DFT results

## Zr2CdC [Cmcm, #63]
PET-OMat-S (machine-learned potential) results
volume: 17.8 A^3/atom

## In4AlBP2Bi4 [C222, #21], 1/1 superlattice
r2SCAN+D4 results
average DOS within approximately ±0.4 eV of the Fermi level: 0.089 states/eV per atom

## Nb5RuGe2 [P-4m2, #115]
N12-SX results
computed band gap: 0.00 eV

## Co6NiPt [P4/mmm, #123], 2/2 superlattice
HSE12 results
average DOS within approximately ±0.4 eV of the Fermi level: 0.336 states/eV per atom
electron spin polarization in an energy window around E_F: -46.17 %
largest single-site spin moment (m_max): 2.135 μ_B

## monoclinic BaBiO3 [C2/m]
DFT-HSE06 results
E_form: -1.84 eV/atom

## CdPbAsP [P-4, #81], 2/2 superlattice
DFT-r2SCAN results
D_calc: 6.198 g/cm^3
average nearest-neighbor distance ⟨d_NN⟩: 2.619 Å
unit-cell edge length a: 6.112 Å
c: 12.21 Å
average distance between P and its 4 nearest neighbours: 2.611 Å
average distance between As and its 4 nearest neighbours: 2.683 Å

## LaAuO2 [P6_3/mmc, #194]
DFT-HSE06 results
computed band gap: 3.76 eV

## Zr3Pb [P6_3/mmc, #194]
r2SCAN+rVV10 results
average DOS within approximately ±0.4 eV of the Fermi level: 0.917 states/eV per atom

## W2C3 [Cmcm, #63]
DFT-HSE06 results
volume: 9.4 A^3/atom

## strontium dioxide [C2/c, #15]
DFT-r2SCAN results
E_form: -2.14 eV/atom
expt.: SrO2 (I4/mmm): formation enthalpy -641.42 kJ/mol (298 K)

## Cu4NiAg [Amm2, #38]
EAM (force field) results
G_Hill: 24.44 GPa
E_Hill: 68.31 GPa
highest Gamma-point phonon wavenumber of the calculated cell: 247.5 cm⁻¹
Poisson's ratio (Voigt–Reuss–Hill average): 0.398
isotropic aggregate V_P: 3.980 km s⁻¹
speed of sound (shear waves, polycrystal): 1.641 km s⁻¹

## Ni2AsSe2, sheet, two layers, parallel, Se over Se
MVS results
work function Φ: 5.68 eV